Computed values

NiZn3 in I4/mmm, on the lattice of NiAu3
functional: rMS-RPBEl
⟨vF⟩: 7.575 10⁵ m/s
highest spin magnetic moment among all atomic sites: 0.000 μB

AuCuInZr in F-43m
functional: MGGAC
remark: doubtful
⟨vF⟩: 6.423 10⁵ m/s

AlPbZnZr in Pmmm, -0.8% biaxial strain in the (001) plane
functional: GGA-PBEsol
remark: doubtful
⟨vF⟩: 5.791 10⁵ m/s

Heusler Fe2GaTi, +0.75% biaxial strain in the (001) plane
functional: r2SCAN meta-GGA
remark: doubtful
⟨vF⟩: 2.465 10⁵ m/s
spin polarization P close to the Fermi level: -45.05 %
highest spin magnetic moment among all atomic sites: 2.520 μB
E_strain: -9.257 meV/atom
mean in-plane stress σ∥ (positive = tensile): 1.570 GPa

arsenic monoselenide (AsSe) in P63/mmc, at 4.5 GPa
functional: DFT-LDA
⟨vF⟩: 6.123 10⁵ m/s
enthalpy difference with respect to the Cmc21 structure: 282.1 meV/atom

L12 Pt3Y in Pm-3m
functional: LDA (VWN)
remark: doubtful
⟨vF⟩: 3.981 10⁵ m/s

Al3Ga in Pm-3m
functional: GGA-PBEsol
⟨vF⟩: 12.87 10⁵ m/s

PtPdAgIn in Pmmm
functional: optPBE-vdW
remark: doubtful
⟨vF⟩: 5.481 10⁵ m/s

AuPTe in Cm, -2.4% uniaxial strain along [010]
functional: GGA-PBEsol
remark: doubtful
⟨vF⟩: 6.927 10⁵ m/s

CoIrLu2 in P4/mmm, at 10 GPa
functional: GGA-PBEsol
⟨vF⟩: 4.214 10⁵ m/s
spin polarization P close to the Fermi level: 24.36 %
highest spin magnetic moment among all atomic sites: 0.361 μB

AlAsNSb in P3m1, on the lattice of InAlNSb
functional: r2SCAN+D3(BJ)
remark: doubtful
⟨vF⟩: 7.450 10⁵ m/s

IrTi in Pm-3m, at 12 GPa
functional: AM05
remark: doubtful
⟨vF⟩: 3.034 10⁵ m/s

rock-salt thorium monosulphide
functional: r2SCAN meta-GGA
remark: doubtful
⟨vF⟩: 5.333 10⁵ m/s

CoSc in Cmcm, on the lattice of YCo
functional: r2SCAN meta-GGA
remark: doubtful
⟨vF⟩: 2.501 10⁵ m/s

Bi2Zn in P-3m1
functional: vdW-DF2
⟨vF⟩: 6.566 10⁵ m/s
Voigt–Reuss–Hill shear modulus: 10.58 GPa
E_VRH: 27.15 GPa
stiffness matrix element C11: 41.09 GPa
stiffness matrix element C12: 10.90 GPa
stiffness matrix element C13: 14.08 GPa

Ge3Sn in Fm-3m
functional: optB88-vdW
remark: doubtful
⟨vF⟩: 10.76 10⁵ m/s

BaIPZr in R3m
functional: r2SCAN meta-GGA
⟨vF⟩: 1.660 10⁵ m/s

MoPt3 in Pm-3m, +1.5% biaxial strain in the (001) plane
functional: DFT-LDA
remark: doubtful
⟨vF⟩: 2.718 10⁵ m/s

CoNi3 in P-6m2, +1% biaxial strain in the (0001) plane
functional: N12
⟨vF⟩: 2.218 10⁵ m/s
spin polarization P close to the Fermi level: -79.45 %
highest spin magnetic moment among all atomic sites: 1.631 μB
E_strain: 2.262 meV/atom
mean in-plane stress σ∥ (positive = tensile): 3.881 GPa
experimental value: unstrained CoNi3 (Fm-3m): ordered moment = 1.9 μB (for Co, neutron diffraction)

Al2TlZr in P4/mmm
functional: DFT-LDA
remark: doubtful
⟨vF⟩: 5.764 10⁵ m/s

Hf2Sn in I4/mmm, -1.5% biaxial strain in the (001) plane
functional: GGA-PBEsol
⟨vF⟩: 3.332 10⁵ m/s
E_strain: 6.314 meV/atom
mean in-plane stress σ∥ (positive = tensile): -3.229 GPa

lanthanum monogermanide (LaGe) in P63/mmc, started as NiAs type
functional: GGA-PBEsol
remark: doubtful
⟨vF⟩: 3.011 10⁵ m/s

AuSbTe2 in Cmmm
functional: GGA-PBEsol
remark: doubtful
⟨vF⟩: 8.928 10⁵ m/s

L12 Ni3Sn, -1% biaxial strain in the (001) plane
functional: OFR2
⟨vF⟩: 1.514 10⁵ m/s
E_strain: 2.106 meV/atom
mean in-plane stress σ∥ (positive = tensile): -2.953 GPa